ZnBe2N2 (R-3m)
functional: r²SCANh
computed E_gap: 1.69 eV

VRu2 (Immm)
functional: r2SCAN meta-GGA
computed E_gap: 0.00 eV

NbWO5 (C2/c)
functional: r²SCAN+U
computed E_gap: 1.31 eV

BaGe2 (Pnma)
functional: DFT (PBEsol)
computed E_gap: 0.40 eV
measured: band gap = 1.0 eV (orthorhombic)

Mg3In28CrN32 (P3m1)
functional: HSE06 hybrid DFT
computed E_gap: 1.07 eV

Cu3FeS4 (I-42m)
functional: HSE06 hybrid DFT
computed E_gap: 0.00 eV

CrWO6 (P-1)
functional: r²SCAN+U+rVV10
computed E_gap: 1.30 eV

Ni5Cu6Ga (P63)
functional: HSE06 hybrid DFT
computed E_gap: 0.00 eV

Na15W4O20 (P-1)
functional: r²SCANh
computed E_gap: 2.13 eV

U2V2O11 (uranyl pyrovanadate) (P21/c)
functional: r2SCAN meta-GGA
computed E_gap: 2.48 eV

CaC2-type barium dioxide, start: r²SCAN
functional: GW (G0W0@r²SCAN)
computed E_gap: 4.72 eV

GeAs2Te4 (P63mc)
functional: rev-vdW-DF2
computed E_gap: 0.24 eV

BaNd2S4 (Pnma)
functional: HSE06 hybrid DFT
remark: 4f levels left out
computed E_gap: 2.46 eV

Lu8O11 (Cc)
functional: HSE06 hybrid DFT
computed E_gap: 2.06 eV

BeGa2GeAs4 (I-42m)
functional: HSE06 hybrid DFT
computed E_gap: 1.34 eV

NaRhSi2O6 (C2/c)
functional: r2SCAN meta-GGA
computed E_gap: 2.11 eV